Relaxed structures from a DFT study of Al on As's site in AlAs (F-43m)

They can include metastable forms, forms that only their symmetry keeps from distorting, and reference structures, such as a clean host or a free molecule. Many lattices were held, and may come from another functional. Learned potentials proposed many of the starting structures, and made any amorphous part.

A supercell with the defect (109 Al and 107 As atoms, charge +4), relaxed in r2SCAN:
216
Lattice="0 0 17.0359 0 17.0361 0 -17.0361 0 0" pbc="T T T"
Al -8.549 2.851 -0.001
Al -5.689 5.71 -0.001
Al -14.19 8.515 0
Al -0.002 11.304 0.012
Al -14.144 14.198 0.013
Al -2.601 16.795 0.242
As -9.944 1.425 1.418
As -4.281 1.436 1.368
As -12.776 4.262 1.43
As -7.11 4.272 1.398
As -1.41 4.297 1.431
As -15.61 7.103 1.421
As -9.935 7.097 1.417
As -4.266 7.107 1.421
As -12.76 9.923 1.413
As -7.103 9.935 1.426
As -1.417 9.911 1.422
As -15.589 12.746 1.386
As -9.94 12.768 1.423
As -12.747 15.613 1.423
As -7.134 15.608 1.428
As -15.606 1.432 1.462
As -4.272 12.767 1.464
Al -8.552 0.007 2.846
Al -11.356 2.844 2.845
Al -17.031 2.887 2.844
Al -14.191 5.687 2.842
Al -2.846 5.714 2.847
Al -11.349 8.508 2.85
Al -5.685 8.519 2.846
Al -2.827 11.305 2.837
Al -8.524 11.35 2.844
Al -5.728 14.193 2.843
Al -14.143 17.023 2.838
Al -5.778 2.936 2.932
Al -8.529 5.689 2.852
Al -17.024 8.504 2.852
Al -14.154 11.315 2.859
Al -11.341 14.184 2.853
Al -2.995 0.154 3.041
Al -16.72 13.879 3.157
As -12.776 1.426 4.262
As -7.109 1.401 4.267
As -1.377 1.431 4.27
As -15.607 4.266 4.264
As -9.94 4.259 4.26
As -4.242 4.267 4.264
As -12.775 7.093 4.261
As -7.098 7.099 4.26
As -1.417 7.101 4.268
As -15.612 9.931 4.264
As -9.936 9.935 4.262
As -4.262 9.937 4.263
As -1.456 12.748 4.288
As -12.767 12.772 4.265
As -7.106 12.771 4.265
As -9.939 15.614 4.267
As -4.272 15.573 4.268
As -15.588 15.65 4.291
Al -11.355 0.002 5.682
Al -5.691 0.009 5.709
Al -14.193 2.842 5.684
Al -8.531 2.851 5.692
Al -2.849 2.852 5.709
Al -17.03 5.685 5.685
Al -11.355 5.681 5.686
Al -5.69 5.69 5.691
Al -14.185 8.509 5.689
Al -8.52 8.517 5.685
Al -2.841 8.515 5.684
Al -17.017 11.316 5.72
Al -11.348 11.346 5.69
Al -5.683 11.352 5.684
Al -14.154 14.177 5.721
Al -8.525 14.192 5.686
Al -2.827 14.199 5.731
Al -0.002 17.024 5.732
As -15.612 1.422 7.103
As -9.94 1.419 7.1
As -4.259 1.419 7.102
As -12.777 4.259 7.096
As -7.099 4.26 7.098
As -1.413 4.262 7.099
As -15.614 7.097 7.103
As -9.936 7.098 7.101
As -4.259 7.1 7.099
As -12.773 9.935 7.101
As -7.099 9.937 7.099
As -1.428 9.924 7.112
As -15.612 12.772 7.105
As -9.936 12.774 7.101
As -4.262 12.773 7.099
As -12.76 15.623 7.114
As -7.102 15.61 7.101
As -1.417 15.614 7.125
Al -14.19 0.001 8.521
Al -8.523 0.004 8.517
Al -2.845 0.005 8.528
Al -17.03 2.846 8.518
Al -11.358 2.845 8.518
Al -5.686 2.848 8.519
Al -14.19 5.68 8.519
Al -8.521 5.683 8.52
Al -2.842 5.684 8.518
Al -17.027 8.511 8.526
Al -11.354 8.515 8.521
Al -5.683 8.518 8.518
Al -14.185 11.347 8.527
Al -8.52 11.351 8.519
Al -2.841 11.353 8.521
Al -17.024 14.184 8.532
Al -11.349 14.186 8.528
Al -5.685 14.19 8.517
As -12.777 1.42 9.937
As -7.106 1.426 9.93
As -1.419 1.424 9.929
As -15.616 4.259 9.937
As -9.941 4.262 9.934
As -4.263 4.266 9.932
As -12.777 7.098 9.938
As -7.101 7.102 9.934
As -1.419 7.097 9.939
As -15.614 9.934 9.939
As -9.936 9.936 9.937
As -4.259 9.938 9.936
As -12.775 12.775 9.943
As -7.098 12.776 9.937
As -1.417 12.768 9.935
As -15.61 15.615 9.933
As -9.935 15.619 9.939
As -4.265 15.616 9.929
Al -17.029 0.006 11.323
Al -5.688 0.001 11.326
Al -8.526 2.846 11.349
Al -2.839 2.848 11.326
Al -14.184 2.851 11.345
Al -17.025 5.686 11.35
Al -5.685 5.687 11.349
Al -5.69 11.345 11.346
Al -14.191 14.194 11.349
Al -8.529 14.184 11.347
Al -2.846 14.189 11.322
Al -11.359 0.002 11.353
Al -11.356 5.683 11.353
Al -14.19 8.517 11.356
Al -8.522 8.517 11.353
Al -2.842 8.518 11.352
Al -17.03 11.352 11.352
Al -11.355 11.35 11.355
As -4.286 1.448 12.747
As -1.409 15.606 12.739
As -15.611 1.403 12.767
As -9.945 1.426 12.769
As -12.778 4.26 12.776
As -7.109 4.27 12.766
As -1.445 4.266 12.77
As -15.616 7.099 12.777
As -9.941 7.102 12.773
As -4.263 7.104 12.77
As -12.777 9.94 12.778
As -7.099 9.938 12.775
As -1.413 9.937 12.773
As -15.607 12.772 12.77
As -9.94 12.776 12.777
As -4.242 12.772 12.769
As -12.776 15.606 12.774
As -7.11 15.639 12.764
Al -2.849 0.007 14.053
Al -16.943 2.936 14.1
Al -5.778 14.104 14.101
Al -17.031 14.192 14.149
Al -14.166 0.009 14.182
Al -8.549 0.002 14.185
Al -11.356 2.848 14.188
Al -5.7 2.861 14.175
Al -14.184 5.691 14.186
Al -8.526 5.687 14.19
Al -2.839 5.71 14.188
Al -17.03 8.518 14.191
Al -11.358 8.519 14.191
Al -5.686 8.517 14.188
Al -8.531 11.344 14.185
Al -2.849 11.327 14.183
Al -14.193 11.352 14.194
Al -11.356 14.192 14.192
As -12.773 1.42 15.616
As -7.128 1.448 15.588
As -1.474 1.438 15.598
As -15.611 4.269 15.633
As -9.945 4.267 15.61
As -4.286 4.289 15.588
As -12.777 7.1 15.616
As -7.106 7.106 15.61
As -1.419 7.107 15.612
As -15.612 9.934 15.614
As -9.94 9.936 15.618
As -4.259 9.934 15.617
As -12.776 12.774 15.61
As -7.109 12.769 15.635
As -1.377 12.765 15.604
As -15.606 15.575 15.604
As -9.944 15.619 15.611
As -4.28 15.669 15.6
Al -16.829 0.162 16.874
Al -2.998 13.992 16.879
Al -11.347 0.005 17.031
Al -5.824 0.01 17.027
Al -14.166 2.854 17.027
Al -2.85 2.983 17.029
Al -17.03 5.713 17.03
Al -11.359 5.683 17.034
Al -8.523 8.519 17.032
Al -2.845 8.508 17.031
Al -5.691 11.326 17.027
Al -11.355 11.354 17.034
Al -8.552 14.189 17.03
